Calculated properties

r2SCAN+rVV10 predicts that ThN2H2 (P21/m) has a volume of 11.2 Å³ per atom.